DFT results

According to SOGGA, CoRu₂Nb (Pmm2) has a volume of 13.3 Å³ per atom.
At the rev-vdW-DF2 level, SrGe₂P₂ (R3̄m) shows a volume of 22.3 Å³ per atom.
According to hybrid DFT (HSE06), TlY₂CsS₄ (P6̄m2) has a volume of 27.5 Å³ per atom.
According to DFT (r2SCAN), CdMgO₂ (Pmmn) has a volume of 11.3 Å³ per atom.
According to SOGGA, HfNiSiAs (P4/nmm) has a volume of 14.8 Å³ per atom.
At the DFT (r2SCAN) level, InP₃N₄ (Cm) (remark: doubtful: it relaxed to a cell whose proportions differ from the given one's by over 8%) shows a volume of 14.7 Å³ per atom.
According to r2SCAN+D3(BJ), POI₃ (Pmn2₁) (uniaxial strain ε = +0.5% along [001]) has a volume of 37.8 Å³ per atom.
At the r2SCAN+D3(BJ) level, Kr (Im-3m) (at 2 GPa) shows a volume of 36.3 Å³ per atom.